Computed values

harmonic transition-state theory on rev-vdW-DF2 run on decomposition of surface-bound MoO2Cl2 to surface-bound MoOCl2 and O on Mo(110) already carrying 6.2 O adatoms per nm², 1.12 nm² cell (remark: this method missed its lab check on clean surfaces' barriers; the layer rearranges into a higher form than its reference, and a lower one may exist; an adsorbed state may be short-lived; it may split as it lands) finished: log10 k_fwd (s⁻¹) at 200 °C = 6.4, log10 k_fwd (s⁻¹) at 300 °C = 7.5, log10 k_fwd (s⁻¹) at 400 °C = 8.4
harmonic transition-state theory on RPBE//rev-vdW-DF2 run on the reaction Ru(CH2CHCHCH2)(PhEt)* → Ru(cyclo[C(CHCH3)CHCHCHCHCH])(CH2CHCHCH2)* + H* on Ru(0001) precovered with 1.3 PhEt per nm², 1.59 nm² cell, PhEt: ethylbenzene (remark: may be too fast, as any rise to the separated fragments isn't counted; the reactant is unbound in this method, so this means little) finished: log10 k_fwd (s⁻¹) at 200 °C = 6.5, log10 k_fwd (s⁻¹) at 300 °C = 7.6, log10 k_fwd (s⁻¹) at 400 °C = 8.4
harmonic transition-state theory on rev-vdW-DF2 run on reaction CH3OH* + Cl* → CH3O* + HCl* on Ir(111) precovered with 7.8 Cl per nm², 1.03 nm² cell (remark: this method missed its lab check on clean surfaces' barriers; the layer rearranges into a higher form than its reference, and a lower one may exist; the barrier may be too high, as the path starts above the reactants' lowest state; the search may have missed a lower arrangement of the layer) finished: lg(k_f/s⁻¹) at 200 °C, site-normalised, unit coverages = 1.1, lg(k_f/s⁻¹) at 300 °C, site-normalised, unit coverages = 3.2, lg(k_f/s⁻¹) at 400 °C, site-normalised, unit coverages = 4.7, 300 °C reverse rate constant per site at unit coverages, log10(k/s⁻¹) = 9.3
harmonic transition-state theory on r2SCAN+rVV10//rev-vdW-DF2 run on OH* → H* + O* on O-precovered Rh(211) (7.5 O atoms/nm²), 1.07 nm² cell (remark: the same calculation in rev-vdW-DF2 missed its lab check on clean surfaces' barriers; the slab's lower magnetic state isn't used) finished: log10 k_fwd (s⁻¹) at 200 °C = 0.7, log10 k_fwd (s⁻¹) at 300 °C = 2.9, log10 k_fwd (s⁻¹) at 400 °C = 4.4, 300 °C reverse rate constant per site at unit coverages, log10(k/s⁻¹) = 9.9
harmonic transition-state theory on rev-vdW-DF2 run on surface reaction CNH2_ads → NH2_ads + C_ads at the Ni/Si-terminated (111) surface of NiSi (remark: this method missed its lab check on barriers) finished: log10 k_fwd (s⁻¹) at 200 °C = 5.2, log10 k_fwd (s⁻¹) at 300 °C = 6.8, log10 k_fwd (s⁻¹) at 400 °C = 7.8
harmonic transition-state theory on optB88-vdW//rev-vdW-DF2 run on the reaction TiCp2* → Ti(cyclo[CCHCHCHCH])(Cp)* + H* on Al-terminated Al3Ti(110) (remark: the same calculation in rev-vdW-DF2 missed its lab check on barriers; a bond is so stretched that an adsorbate may be little more than its pieces; the barrier may be too low, as DFT didn't follow the whole path) finished: log10 k_fwd (s⁻¹) at 200 °C = 5.9, log10 k_fwd (s⁻¹) at 300 °C = 7.1, log10 k_fwd (s⁻¹) at 400 °C = 7.9
harmonic transition-state theory on rev-vdW-DF2 run on reaction NH2* + O* → NH* + OH* on the Al/Ni-terminated NiAl(110) surface (remark: this method missed its lab check on barriers; a lower minimum lies just before the saddle) finished: lg(k_f/s⁻¹) at 200 °C, site-normalised, unit coverages = 3.4, lg(k_f/s⁻¹) at 300 °C, site-normalised, unit coverages = 5.0, lg(k_f/s⁻¹) at 400 °C, site-normalised, unit coverages = 6.2
harmonic transition-state theory on rev-vdW-DF2 run on the reaction AlH(N(CH3)3)* → Al(N(CH3)3)* + H* on Al/Rh-terminated RhAl(110) (remark: this method missed its lab check on barriers) finished: log10 k_fwd (s⁻¹) at 200 °C = 13.0, log10 k_fwd (s⁻¹) at 300 °C = 13.1, log10 k_fwd (s⁻¹) at 400 °C = 13.1, 300 °C reverse rate constant per site at unit coverages, log10(k/s⁻¹) = 11.0